Simulation summary

orthorhombic HfS$_{4}$Sn (Cmmm), -1.6% biaxial strain in the (001) plane by DFT (r2SCAN) -> lattice parameter a 8.361 Å, unit-cell edge length b 8.484 Å, lattice constant c 3.789 Å, theoretical density 5.257 g/cm³, ⟨d$_{NN}$⟩ 2.507 Å, shortest S–neighbor distance in the first coordination shell 2.503 Å
α-yttrium by DFT-PBE -> lattice parameter a 3.655 Å, lattice constant c 5.680 Å, theoretical density 4.494 g/cm³, ⟨d$_{NN}$⟩ 3.538 Å, shortest Y–neighbor distance in the first coordination shell 3.538 Å, maximum first-shell Y–neighbour separation r$_{max}$ 3.655 Å; vs experiment: a = 3.65, c = 5.73 Å (293 K), density 4.47 g/cm³